GGA-PBEsol predicts that silicon diffusing along a symmetric Σ3 (112)[1-10] tilt boundary in FCC rhodium (remark: the same calculation in r2SCAN missed its lab check) has an activation enthalpy of diffusion in the [1-10] direction, including any defect formation enthalpy of 1.94 eV, an activation enthalpy of diffusion in the [11-1] direction, including any defect formation enthalpy of 2.41 eV, a minimum activation energy over directions, referenced to bulk diffusion of -1.30 eV and an activation enthalpy of s·δ·Dgb relative to volume diffusion, lowest-energy direction of -1.72 eV.

GGA-PBEsol gives C diffusing along the (10-11)[1-210] STGB of hcp Ru (remark: the same calculation in r2SCAN missed its lab check) an activation enthalpy of diffusion in the [1-210] direction, including any defect formation enthalpy of 1.11 eV, an activation enthalpy of diffusion in the [10-1-2] direction, including any defect formation enthalpy of 1.99 eV, a minimum activation energy over directions, referenced to bulk diffusion of -0.46 eV and an activation enthalpy of s·δ·Dgb relative to volume diffusion, lowest-energy direction of -0.92 eV.